[PBEsol on HSE06 geometries] monoclinic zirconia, Tc-for-Zr substitution, charge -3, spin 1, about C1 symmetry, nucleus: Zr with 7 O at 2.13 to 2.30 Å and 1 Tc at 2.71 Å, 2.71 Å from the atom with the most spin (remark: hardly checked against measurements for such a metal; this charge is never the stable one; the ground state is unsure; the isotropic part lacks core polarization): ⁹¹Zr dipolar hyperfine term T (A∥ = a_iso + 2T) = 1.07 MHz